InAl$_{4}$N$_{5}$ [Imm2, orthorhombic], neutral point defect V$_\text{In}$, 50-atom supercell, elemental reference states | hybrid DFT (HSE06) | ΔE$_{f}$: 5.87 eV
RbMnO6I [P312], neutral H interstitial, 27-atom cell, from the pure elements | DFT (r2SCAN) (remark: doubtful) | ΔE$_{f}$: -0.05 eV
RbBiF$_{6}$ [R$\bar{3}$, rhombohedral], neutral point defect V$_\text{F}$, 24-atom supercell, elemental reference states | DFT-PBEsol | ΔE$_{f}$: 2.33 eV
Y$_{2}$LuAlO$_{6}$ [R$\bar{3}$, rhombohedral], neutral point defect V$_\text{O}$, 30-atom supercell, elemental reference states | r²SCAN+D3(BJ)-ATM | ΔE$_{f}$: 7.07 eV
SrPd$_{2}$InSi [P4/nmm, tetragonal], neutral point defect Pd$_\text{In}$, 30-atom supercell, elemental reference states | DFT-PBEsol | ΔE$_{f}$: 0.16 eV
YIrBi [P31m], neutral Y interstitial, 27-atom cell, from the pure elements | DFT-PBEsol | ΔE$_{f}$: 2.13 eV
Hf$_{8}$C$_{3}$N$_{3}$S$_{2}$ [P$\bar{3}$m1, trigonal], neutral point defect V$_\text{C}$ (site 2 of 2), 48-atom supercell, elemental reference states | DFT-PBEsol | ΔE$_{f}$: 1.99 eV
ScTi$_{3}$ [P6$_{3}$/mmc, hexagonal], neutral point defect Ti$_\text{i}$, in the titanium-rich limit, using a cell of 24 atoms | DFT (r2SCAN) | ΔE$_{f}$: 2.30 eV